Computed values

Q: What does OFR2 give for CsKRhF6 in P3m1 (remark: doubtful: it includes the strain energy of another functional's geometry)?
A: The formation enthalpy is -2.24 eV/atom.

Task: estimate the r2SCAN result for ordered Si0.5Ge0.4Sn0.1 in C2.
Answer: formation enthalpy 0.04 eV/atom

Q: What does r2SCAN give for Sr4PdAu7Sn2Ge6 in I-42m?
A: The formation enthalpy is -0.55 eV/atom.

Q: What does r2SCAN give for Cu2GeTeSe2 in Cmc2_1?
A: The formation enthalpy is -0.23 eV/atom.